With r²SCAN, we obtain for Nb2AsP [Pmn21] an average volume per atom of 17.3 Å³ per atom. With r²SCAN, we obtain for Nb2MoSi2 [P4/mbm] a density ρ of 7.32 g/cm³, an energy relative to competing phases of 36 meV/atom, an energy of cohesion of 6.15 eV/atom and a density of states at the Fermi energy of 0.54 per eV per atom. Calculations on Sr3RhO5 [Pnnm] with r²SCAN (remark: the magnetic order is undecided) yield a magnetic moment of 0.11 Bohr magnetons per atom. Calculations on YBiO4 [P2/c] with r²SCAN yield a formation enthalpy of -2.21 eV/atom.